Calculated properties

## interstitial H near the interface of amorphous Al2O3 on ZnO(11-20), 5.5 Å into the ZnO from interface 1, bonded to 1 O at charge +1, bonded to 3 Zn at charge -1
TASK results
remark: one site in one model; one charge is only metastable; the same calculation in HSE06 missed its lab check
trap energy ET − EV for the +1/0 transition, with respect to the ZnO valence band: 3.23 eV